Simulation summary

Q: What does harmonic transition-state theory on optB88-vdW//rev-vdW-DF2 give for the reaction of adsorbed H₂O₂ with adsorbed Cl to give adsorbed OOH and adsorbed HCl on Ir(111) pre-covered with 7.8 Cl atoms per nm² (lateral cell area: 1.03 nm²) (remark: the same calculation in rev-vdW-DF2 missed its lab check on clean surfaces' barriers; the layer rearranges into a higher form than its reference, and a lower one may exist; the barrier may be too high, as the path starts above the reactants' lowest state; the saddle has no imaginary mode on a rigid slab; the search may have missed a lower arrangement of the layer; the saddle is mainly another motion than the bond's breaking; may be too fast, as any rise to the separated fragments isn't counted; a reactant or product has no intact minimum)?
A: The log10 of the forward rate constant in s⁻¹ (200 °C, per site at unit coverages) is 0.4, the log10 of the forward rate constant in s⁻¹ (300 °C, per site at unit coverages) is 2.5 and the log10 of the forward rate constant in s⁻¹ (400 °C, per site at unit coverages) is 3.9.

Q: What does DFT (PBEsol) give for the type-B ledge (close-packed, with a triangular microfacet as its riser) on the (111)-oriented surface of CoSi₂ (fluorite (C1) lattice, unreconstructed, monolayer-high step) (remark: not checked against measurements; not resolved from the numerical error)?
A: The step-step repulsion coefficient A (in an energy per length of A/w² for terraces of width w) is 375 meV Å.

Task: estimate the G0W0@ωB97X-D3(BJ)//ωB97X-D3(BJ) result for gaseous Ta(SH)4 (name: tetrakis(sulfanyl)tantalum) (remark: not checked against measurements).
Answer: binding energy of occupied level 1 (counted from the highest, with levels of like energy grouped) 7.3 eV, binding energy of occupied level 2 (counted from the highest, with levels of like energy grouped) 9.5 eV, binding energy of occupied level 3 (counted from the highest, with levels of like energy grouped) 10.2 eV, binding energy of occupied level 4 (counted from the highest, with levels of like energy grouped) 10.5 eV, binding energy of occupied level 5 (counted from the highest, with levels of like energy grouped) 11.1 eV and binding energy of occupied level 6 (counted from the highest, with levels of like energy grouped) 11.1 eV

Task: estimate the r2SCAN meta-GGA result for substitutional Hf on the Ni site in amorphous Ni₅₀Zr₅₀ (mean of the per-site values) (remark: not checked against measurements; a learned potential made the glass; only 1 site gave a value; sites were chosen for an easy hop of the host's atom).
Answer: barrier to hop into a neighbouring Ni vacancy 0.08 eV